Simulation summary

We ran r²SCAN+rVV10 on the reaction [C4H9S]* + MoCl5 → Cl* + [C4H9S]MoCl4 at a full inhibitor layer of butanethiol (bound by BuSH → C4H9S* + ½ H2; 6.1 per nm²) on bare W(110) (1.48 nm² cell) and found that its Bader charge of the reacting W atom at the transition state is 0.34 e, its Bader charge of the reacting S atom at the transition state is -0.64 e, its Bader charge of the reacting Mo atom at the transition state is 1.02 e and its Bader charge of the reacting Cl atom at the transition state is -0.62 e.
When the reaction HfCp(NMe2)3 → Hf(NMe2)3* + C5H5* (HfCp(NMe2)3 = (cyclopentadienyl)tris(dimethylamido)hafnium) on bare WC(0001), ending in W (0.88 nm² cell) is calculated with r²SCAN+rVV10 (remark: crowded by its periodic images), the Bader charge of the reacting W atom at the transition state is 0.97 e and the Bader charge of the reacting Hf atom at the transition state is 2.05 e.
We ran r²SCAN+rVV10 on the reaction MoCl5 → MoCl3* + Cl* + Cl* (in which further bonds part too) on clean β-Mo<sub>2</sub>N-type tetragonal W<sub>2</sub>N(001) (1.46 nm² cell) (remark: the slab has a lower form) and found that its Bader charge of the reacting W atom at the transition state is 1.13 e, its Bader charge of the reacting Mo atom at the transition state is 1.19 e and its Bader charge of the reacting Cl atom at the transition state is -0.61 e.